## Sc3Sb2As (Immm)
r2SCAN, with independent particles results
imaginary part of the film's refractive index at 365 nm: 2.31
film refractive index at 365 nm: 2.77